First-principles data

When Ac2Pd2Au (Cmmm) is calculated with r2SCAN meta-GGA, the electronic density of states at the Fermi level N(EF) is 0.60 per eV per atom.
When SrCu2Zn3 (Cmcm) is calculated with r2SCAN meta-GGA, the electronic density of states at the Fermi level N(EF) is 0.38 per eV per atom.
We ran r2SCAN meta-GGA on KTi5Se8 (C2/m) and found that its electronic density of states at the Fermi level N(EF) is 0.42 per eV per atom.
We ran r2SCAN meta-GGA on Ca2Ag3F8 (C2/m) and found that its electronic density of states at the Fermi level N(EF) is 0.53 per eV per atom.
When Ta2MoTe6 (C2/m) is calculated with r2SCAN+rVV10, the electronic density of states at the Fermi level N(EF) is 0.27 per eV per atom.
We ran r2SCAN meta-GGA on SrAu2Ge2 (I4/mmm) and found that its electronic density of states at the Fermi level N(EF) is 0.30 per eV per atom.
When Cs3HgSn4 (Pmmn) is calculated with r2SCAN meta-GGA, the electronic density of states at the Fermi level N(EF) is 0.39 per eV per atom.
When Pd2PtZn (P4/mmm) is calculated with r2SCAN meta-GGA, the electronic density of states at the Fermi level N(EF) is 1.01 per eV per atom.
When Ag2Au9Ga4 (P-3m1) is calculated with r2SCAN meta-GGA, the electronic density of states at the Fermi level N(EF) is 0.33 per eV per atom.
When Ta2W4Mo (R-3m) is calculated with r2SCAN meta-GGA, the electronic density of states at the Fermi level N(EF) is 0.37 per eV per atom.
We ran r2SCAN meta-GGA on MgHfCoRh (P4mm) and found that its electronic density of states at the Fermi level N(EF) is 0.34 per eV per atom.
When Ni4Rh2Pt3 (C2/m) is calculated with r2SCAN meta-GGA, the electronic density of states at the Fermi level N(EF) is 0.95 per eV per atom.
When GaCrGeO6 (P42nm) is calculated with r2SCAN+U, the electronic density of states at the Fermi level N(EF) is 0.051 per eV per atom.
We ran r2SCAN meta-GGA on ZrRhGe (P-62m) and found that its electronic density of states at the Fermi level N(EF) is 0.67 per eV per atom.
When CaY5Mg4 (P4/mmm) is calculated with r2SCAN meta-GGA, the electronic density of states at the Fermi level N(EF) is 0.90 per eV per atom.
When V3SiC (Cmcm) is calculated with r2SCAN meta-GGA, the electronic density of states at the Fermi level N(EF) is 0.58 per eV per atom.